Calculated properties

| crystal | symmetry | system | method | remark | calculated VBM–CBM gap [eV] | measured |
|---|---|---|---|---|---|---|
| TlNiAlF₆ | P312 | +3.6% biaxial strain parallel to (0001) | PBEsol+SOC | - | 1.39 | - |
| BSe | Fmm2 | - | DFT-HSE06 | - | 2.75 | - |
| Ca₂Pd₃As | R-3m | - | WC | - | 0.00 | - |
| CaInCl₃ | R3m | - | GW (G₀W₀@r2SCAN) | - | 6.12 | - |
| Mo3VS8 | Cmcm | - | DFT-HSE06 | - | 0.00 | - |
| BiOBr | - | two-dimensional structure, cell parameters taken from BiOCl | SCAN | - | 2.82 | - |
| ZrTiTa₂N₄ | Pmm2 | -2% biaxial strain parallel to (001) | DFT (LDA) | - | 0.00 | - |
| MnNi₅ | Imm2 | - | DFT-r2SCAN | not the ground state | 0.00 | - |
| TiPdSi | P-62m | - | DFT-HSE06 | - | 0.00 | - |
| Zr₃Pd₂NiAl₃ | P-62m | uniaxial strain ∥ [11-20]: +1% | DFT-HSE06 | - | 0.00 | - |
| Co₃Ir₂Si₅ | C2/m | - | DFT-HSE06 | - | 0.00 | - |
| Co₂Pd₃Pt₃ | Fmmm | - | DFT-HSE06 | not the ground state | 0.00 | - |
| delafossite InAgO₂ | R-3m | - | DFT (LDA) | - | 0.26 | band gap = 1.92 eV (α, delafossite) |
| LaAg4Al3 | R-3m | - | DFT-HSE06 | - | 0.00 | - |
| Al₃B₃N₄P₂ | P3m1 | - | rev-vdW-DF2 | - | 0.00 | - |
| Cd₂GeSiN₄ | I-42m | - | DFT-HSE06 | - | 1.68 | - |
| Y₂AuMg | Fm-3m | +2% (111) biaxial strain, out-of-plane dimension fixed | WC | - | 0.00 | - |
| Ba₆Bi₃N₂ | I4/mmm | - | DFT-HSE06 | doubtful: it relaxed to a cell whose proportions differ from the given one's by over 8% | 0.00 | - |
| Mo₂P | I4/mcm | cell parameters taken from Mo₂B | rev-vdW-DF2 | - | 0.00 | - |
| Ni3Sn-type Ti₃In | - | -0.5% biaxial strain parallel to (0001) | SOGGA11 | - | 0.00 | - |
| Mg₃CdS₄ | P-43m | - | GW (G₀W₀@HSE06) | - | 4.61 | - |
| RaSrCaFeS₆ | F-43m | ferromagnetic (111) sheets with alternating magnetization | DFT-PBEsol | - | 0.00 | - |
| PbGe₂Si₅ | Pmm2 | - | PBE0 | - | 1.03 | - |
| Bi₃SbO₂S₄ | Cm | under an applied pressure of 4.5 GPa | sX-LDA | - | 1.35 | - |